{"compound": "Nb_6 on O-terminated TiN(111), O filling every site of the next N layer", "system": "unreacted with the surface", "method": "RPBE", "remark": "the same calculation in r2SCAN+rVV10 missed its lab check; a larger cell may hold a lower, longer shape; an idealized termination", "relative energy of the upright or heaped isomer with respect to the flat-lying isomer [eV]": -1.73}
{"compound": "a 4-atom Bi cluster on bare Ge(100), with buckled dimers (p(2×2))", "system": "unreacted with the surface", "method": "rev-vdW-DF2", "remark": "the same calculation in r2SCAN+rVV10 missed its lab check", "relative energy of the upright or heaped isomer with respect to the flat-lying isomer [eV]": 0.20}
{"compound": "Zn2 cluster adsorbed on clean TaC(100)", "system": "unreacted with the surface", "method": "r2SCAN+rVV10", "remark": "this method missed its lab check", "relative energy of the upright or heaped isomer with respect to the flat-lying isomer [eV]": 1.09}
{"compound": "Mg_4 on clean Si(100)-p(2×2) with buckled dimers", "system": "unreacted with the surface", "method": "r2SCAN+rVV10", "remark": "this method missed its lab check; may include a change of the surface itself; an atom lies within the surface", "relative energy of the upright or heaped isomer with respect to the flat-lying isomer [eV]": 1.86}